| Formula | Symmetry | Theory | Result |
|---|---|---|---|
| BiVO(PO₄) | P-1 | r2SCAN+U | elastic modulus c11 132 GPa; elastic modulus c12 48.3 GPa; elastic modulus c13 55.8 GPa; elastic modulus c22 185 GPa; elastic modulus c23 40.6 GPa; elastic modulus c33 147 GPa |
| TaCu₅Zn₄ | P4/mmm | DFT (r2SCAN) | elastic modulus c11 179 GPa; elastic modulus c12 131 GPa; elastic modulus c13 135 GPa; elastic modulus c33 157 GPa; elastic modulus c44 107 GPa; elastic modulus c66 76.8 GPa |
| Co₅Ni₃Al₁₈ | Cm | DFT (r2SCAN) | elastic modulus c44 86.8 GPa; elastic modulus c55 103 GPa; elastic modulus c66 99.8 GPa; elastic modulus c15 -5.5 GPa; elastic modulus c25 7.7 GPa; elastic modulus c35 -10.9 GPa |
| NiAl3 | P42/n | DFT (r2SCAN) | imaginary dielectric function ε2 (interband only) at 3 eV 16; imaginary dielectric function ε2 (interband only) at 5 eV 6.7 |